DFT results

- C$_{18}$H$_{17}$BrO$_{2}$S [No. 2]: r2SCAN+rVV10 conduction-band effective mass 12.00 m0
- SnAu$_{2}$SrSe$_{4}$ [No. 23]: r2SCAN+rVV10 conduction-band effective mass 0.42 m0
- C8H5F2N3S [P21/c]: r2SCAN+rVV10 conduction-band effective mass 6.00 m0
- RuPbAg$_{2}$Cl$_{8}$ [No. 2]: r2SCAN+rVV10 conduction-band effective mass 4.00 m0
- Nb$_{3}$SeI$_{4}$Br$_{3}$ [No. 156]: r2SCAN+rVV10 conduction-band effective mass 2.50 m0
- Al$_{2}$MnSe$_{2}$S$_{2}$ [No. 5]: r²SCAN conduction-band effective mass 2.30 m0
- Ga$_{2}$RbCsBr$_{8}$ [No. 148]: r2SCAN+rVV10 conduction-band effective mass 0.55 m0
- ThAu$_{2}$Cs$_{2}$Se$_{4}$ [No. 12]: r2SCAN+rVV10 conduction-band effective mass 0.62 m0
- ZnSe [No. 160]: r²SCAN conduction-band effective mass 0.14 m0 [measured: ZnSe (phase not stated): electron mass = 0.16 m_e (4.2 K, photoluminescence)]
- NpNBr [No. 166]: r2SCAN+rVV10 conduction-band effective mass 1.20 m0
- ZnNaSbS$_{3}$ [No. 11]: r2SCAN+rVV10 conduction-band effective mass 0.63 m0
- NaUVO6 [P21/c]: r²SCAN conduction-band effective mass 7.00 m0
- V$_{2}$NaK$_{3}$Cl$_{9}$ [No. 12]: r2SCAN+U+rVV10 conduction-band effective mass 12.00 m0
- AlLaBa$_{2}$Te$_{5}$ [No. 36]: r2SCAN+rVV10 conduction-band effective mass 0.41 m0
- YSbS$_{3}$ [No. 11]: r2SCAN+rVV10 conduction-band effective mass 0.80 m0
- MnAl(HPO4)2(OH)·6H2O [P-1]: r2SCAN+U+rVV10 conduction-band effective mass 0.53 m0
- Mg14MnVO16 [Pmmm]: r2SCAN+U conduction-band effective mass 0.37 m0
- LaY3O6 [Ia-3]: r²SCAN conduction-band effective mass 0.59 m0
- Re3S4Cl [P21/c]: r²SCAN conduction-band effective mass 2.40 m0
- RhMnLi$_{2}$O$_{6}$ [No. 5]: r²SCAN conduction-band effective mass 8.40 m0
- Ag$_{3}$As$_{2}$O$_{8}$ [No. 1]: r²SCAN conduction-band effective mass 4.10 m0
- CrMnO$_{4}$ [No. 12]: r2SCAN+U conduction-band effective mass 4.30 m0
- Al$_{4}$SbAs$_{3}$ [No. 215]: r2SCAN+rVV10 conduction-band effective mass 0.23 m0
- Cu$_{2}$BaO$_{3}$ [No. 65]: r²SCAN conduction-band effective mass 2.20 m0
- Ti$_{3}$Ac$_{2}$K$_{2}$O$_{10}$ [No. 139]: r²SCAN conduction-band effective mass 0.70 m0
- Sr3Ge2P4 [P21/c]: r2SCAN+rVV10 conduction-band effective mass 0.71 m0
- Ti$_{3}$Y$_{4}$O$_{12}$ [No. 2]: r²SCAN conduction-band effective mass 12.00 m0
- HgFr$_{4}$As$_{2}$ [No. 166]: r2SCAN+rVV10 conduction-band effective mass 0.24 m0
- Ra3Si6O12N2 [P-3]: r²SCAN conduction-band effective mass 0.42 m0
- Rb$_{2}$SiSeS$_{2}$ [No. 12]: r2SCAN+rVV10 conduction-band effective mass 0.95 m0
- SnBi$_{4}$Te$_{7}$ [No. 164]: r2SCAN+rVV10 conduction-band effective mass 0.26 m0
- Na$_{3}$POSe$_{3}$ [No. 36]: r²SCAN conduction-band effective mass 0.46 m0